First-principles data

* BaPbHgF<sub>6</sub> (barium lead mercury fluoride) [#174]: DFT (r2SCAN) ion-clamped dielectric constant (r²SCAN) 3.25
* CuPSe<sub>4</sub> [#15]: DFT (r2SCAN) ion-clamped dielectric constant (r²SCAN) 7.35
* Pb<sub>3</sub>O<sub>4</sub> (lead oxide) [#12]: DFT (r2SCAN) ion-clamped dielectric constant (r²SCAN) 5.91
* RbLiLu2S4 [R-3m]: DFT (r2SCAN) ion-clamped dielectric constant (r²SCAN) 4.98
* LiBa<sub>2</sub>B<sub>5</sub>O<sub>10</sub> [#11]: DFT (r2SCAN) ion-clamped dielectric constant (r²SCAN) 2.81
* SrMgAsF [#129]: DFT (r2SCAN) ion-clamped dielectric constant (r²SCAN) 5.51
* Be4OF6 [P42/nmc]: DFT (r2SCAN) ion-clamped dielectric constant (r²SCAN) 2.02
* BeAlF<sub>5</sub> (beryllium aluminum fluoride) [#82]: DFT (r2SCAN) ion-clamped dielectric constant (r²SCAN) 1.97
* Pa<sub>2</sub>ZrO<sub>5</sub>S<sub>2</sub> [#156]: DFT (r2SCAN) ion-clamped dielectric constant (r²SCAN) 6.28
* Au<sub>2</sub>P<sub>5</sub> (gold phosphide) [#12]: DFT (r2SCAN) ion-clamped dielectric constant (r²SCAN) 15.78
* RbNi(SeH)Se [#42]: DFT (r2SCAN) ion-clamped dielectric constant (r²SCAN) 7.13
* Li<sub>3</sub>AlP<sub>2</sub> (lithium aluminum phosphide) [#64]: DFT (r2SCAN) ion-clamped dielectric constant (r²SCAN) 6.29